Computed values

MS2 predicts that the lead fluoride PbF$_{2}$ (#225) has an elastic modulus C$_{33}$ of 113 GPa, an elastic modulus C$_{44}$ of 21.9 GPa and an elastic modulus C$_{66}$ of 21.9 GPa. In the lab, PbF2 (Fm-3m) shows a C44 of 24.54 GPa (fluorite, single crystal).
r2SCAN+D3 gives the cobalt phosphide CoP$_{3}$ (#204) an elastic modulus C$_{33}$ of 356 GPa, an elastic modulus C$_{44}$ of 128 GPa and an elastic modulus C$_{66}$ of 128 GPa.